Calculated properties

Compound; Symmetry; Method; Bulk modulus B [GPa]
Pt2GeS6; P-31m; r2SCAN+rVV10; 44
K2AuGa; R3m; r2SCAN+rVV10; 13
Fe6GeTe6S2; C222, #21; r2SCAN meta-GGA; 19
Hf6ON2; P-31m; r2SCAN meta-GGA; 189
Ca2Y3In3Te8; R-3m, #166; r2SCAN meta-GGA; 35
ZnAl3SiN5; Cm, #8; r2SCAN meta-GGA; 208
Al2H3F3; P1, #1; r2SCAN meta-GGA; 39
BiNbO4; C2/c, #15; r2SCAN+rVV10; 148
BiBr3; R-3c, #167; r2SCAN meta-GGA; 19
Se2S; C2, #5; r2SCAN meta-GGA; 13
BiInS; C2/m, #12; r2SCAN+rVV10; 19
HfTi2O; Cmmm, #65; r2SCAN meta-GGA; 161